| crystal | space group | case | method | remark | result |
|---|---|---|---|---|---|
| lithium calcium iodide (Li2CaI4) | C2/m | - | PET-OMat-S (machine-learned potential) | - | enthalpy of formation -1.50 eV per atom |
| MgIn2CuAl3Ge2 | Amm2 | - | HSE06 hybrid DFT | - | enthalpy of formation 0.00 eV per atom |
| (001)-oriented ordered Ba0.5Ca0.5 surface | P4/nmm | 9.0-Å-thick slab | DFT-LDA | - | electronic density of states near the Fermi level (within about 0.2 eV) 1.114 states/eV per atom |
| SrMgZn2Ge2 | P-3m1 | - | DFT (PBEsol) | - | enthalpy of formation -0.35 eV per atom |
| copper silicide (Cu3Si) | - | (0001)-oriented film, ~8 Å thick | r2SCAN meta-GGA | - | electronic density of states near the Fermi level (within about 0.2 eV) 0.258 states/eV per atom |
| thallium copper hafnium sulfide (TlCuHfS3) | Cmcm | (110) slab, 10.6-Å-thick slab | HSE06 hybrid DFT | - | surface energy γ 0.47 J/m2 |
| SnPb3Se2Te2 | R3m | substitutional Sb impurity at the Te site (SbTe) (next to 6 Pb), 1 in every 8 substituted | MS2 | doubtful: it includes the strain energy of another functional's geometry | substitutional energy 1.20 eV |
| intermetallic Ag5Al | - | (10-10)-oriented film, ~9 Å thick ({11-20} of the parent hexagonal lattice), outermost Ag replaced by Au | vdW-DF-C09 | - | electronic density of states near the Fermi level (within about 0.2 eV) 0.343 states/eV per atom |
| (100)-oriented RbO2F2 surface | C2/m | 6.7-Å-thick slab | r2SCAN meta-GGA | - | workfunction 6.24 eV |
| La4CoCl5 | C2/m | neutral Cl vacancy (site 1 of 3), 30-atom cell, from the pure elements | r2SCAN meta-GGA | - | E_form 4.56 eV |
| MgCN2 | R-3m | (11-20) surface, 9.8 Å film | SCAN | - | computed Eg^dir 4.158 eV |
| (100)-oriented Zn2BeSSe2 surface | Imm2 | 7.6-Å-thick slab | r2SCAN meta-GGA | - | surface energy γ 0.42 J/m2 |